Calculated properties

crystal & symmetry & system & method & result \\
\hline
Na₂GeBr₂Cl₂ & Cmmm, #65 & +3% uniaxial deformation along [010] & r²SCAN & maximum distance from Br to its first-shell neighbors 3.063 Å; average transverse strain -0.461 % \\
Ba₂CN₂BrI & Cm, #8 & at p = 1.5 GPa & r²SCAN & maximum distance from Br to its first-shell neighbors 3.323 Å; volumetric change -6.463 % \\
KNa₂TlBrCl₃ & Pm, #6 & under biaxial strain of +3% in the (001) plane & HSE06 & maximum distance from Br to its first-shell neighbors 3.286 Å; perpendicular strain ε_⊥ along the (001) normal -2.679 % \\
AcBr₂I & Cmcm, #63 & +3% uniaxial deformation along [010] & r²SCAN & maximum distance from Br to its first-shell neighbors 4.056 Å; average transverse strain -0.632 % \\
orthorhombic caesium lead bromide & - & - & r²SCAN & maximum distance from Br to its first-shell neighbors 3.241 Å \\
Cs₃Au₂Br & Immm, #71 & at p = 3 GPa & r²SCAN & maximum distance from Br to its first-shell neighbors 3.454 Å; volumetric change -19.69 % \\
I₂Br & C2, #5 & +2% uniaxial deformation along [010] & r2SCAN+D3(BJ) & maximum distance from Br to its first-shell neighbors 2.763 Å \\
SnBr₂I₂ & C2/c, #15 & at p = 1.5 GPa & r2SCAN+D3(BJ) & maximum distance from Br to its first-shell neighbors 2.471 Å; volumetric change -12.69 % \\
GaBrI₂ & P-1, #2 & at p = 8 GPa & HSE06+D3 & maximum distance from Br to its first-shell neighbors 2.280 Å; volumetric change -34.87 % \\
ordered Ta₀.₅Nb₀.₅OBr₂I & Cm, #8 & -0.8% uniaxial deformation along [001] & r2SCAN+D3(BJ) & maximum distance from Br to its first-shell neighbors 2.444 Å; average transverse strain 0.218 % \\
CsSnFBr2 & P21/m & at 1.5 GPa & HSE06 & maximum distance from Br to its first-shell neighbors 2.974 Å; volumetric change -9.443 % \\
antimony(III) bromide (SbBr₃) & P-1, #2 & at p = 4 GPa & rVV10 & maximum distance from Br to its first-shell neighbors 2.825 Å; volumetric change -14.60 % \\
RbCdClBr2 & P21/m & +0.75% biaxial strain in the (001) plane & r²SCAN & maximum distance from Br to its first-shell neighbors 2.941 Å; perpendicular strain ε_⊥ along the (001) normal -0.688 % \\